DFT results

Formula	Symmetry	Case	Theory	Result
Be2CdZn2S5	No. 160	under 8 GPa pressure	HSE06	computed lowest direct band-gap energy E_dir 3.366 eV
Pb3SeTe2	No. 71	(001) plane strained biaxially by -1%	r2SCAN	computed lowest direct band-gap energy E_dir 0.782 eV
NaAg2ScCl6	No. 148	-	DD-r2SCANH	computed lowest direct band-gap energy E_dir 6.174 eV
GeHfO4	No. 20	-	PBEsol	computed lowest direct band-gap energy E_dir 4.618 eV
LiLu2TaO6	No. 14	in the LiLa2TaO6 lattice	vdW-DF	computed lowest direct band-gap energy E_dir 4.062 eV
AgCdAsO4	No. 82	-	r2SCAN	computed lowest direct band-gap energy E_dir 1.447 eV
InGa3Te3S	P3m1	at 1 GPa	r2SCAN+D3(BJ)	computed lowest direct band-gap energy E_dir 0.936 eV
HgPbS2	No. 115	under 2 GPa pressure	N12	computed lowest direct band-gap energy E_dir 1.189 eV
In3AlO6	P-6m2	+1.6% uniaxial strain along [11-20], other dimensions held	HSE06	computed lowest direct band-gap energy E_dir 3.126 eV; ΔE vs. the undeformed cell 2.412 meV per atom; stress along the uniaxial loading direction (positive for tension) 4.263 GPa
CsRbLi2Se2	No. 99	in the CsKLi2Se2 lattice	mBEEF	computed lowest direct band-gap energy E_dir 3.234 eV
InPO2S2	No. 1	in the GaPO2S2 lattice	MS2	computed lowest direct band-gap energy E_dir 3.366 eV
Cs5K3S2Se2	Cm	+2.4% uniaxial strain along [100]	HSE06	computed lowest direct band-gap energy E_dir 2.853 eV